DFT results

FeBi6O12 (R-3) was studied in PBEsol+DMFT, where its largest long-lived d-shell local moment in the paramagnetic state equals 3.026 μB and its largest equal-time local magnetic moment of any d shell equals 3.287 μB.
Within r2SCAN meta-GGA, Sn2ZnS2Se (Cmc21) is found to have an effective mass of electrons of 0.76 m_0.